{"formula": "monoclinic ZrO2", "sg": "P21/c", "case": "Rh on Zr's site, charge +2, spin 3/2, about C1 symmetry, nucleus: Rh with 6 O at 1.83 to 2.13 Å, part of the defect and with the most spin", "xc": "DD-PBE0 on HSE06 geometries", "remark": "transition-metal guests' couplings missed their lab check; a lower, rearranged state exists; the orbital term is left out, and may be large", "isotropic ¹⁰³Rh hyperfine coupling a [MHz]": 25.6, "anisotropic ¹⁰³Rh hyperfine constant b (A∥ = a + 2b) [MHz]": -6.82}
{"formula": "silicon", "case": "Rh(i), charge +1, spin 1, about Td symmetry, nucleus: Rh with 10 Si at 2.45 to 2.75 Å, part of the defect and with the most spin", "xc": "HSE", "remark": "transition-metal guests' couplings missed their lab check; the orbital term is left out, and may be large", "isotropic ¹⁰³Rh hyperfine coupling a [MHz]": 30.8, "anisotropic ¹⁰³Rh hyperfine constant b (A∥ = a + 2b) [MHz]": 0.00}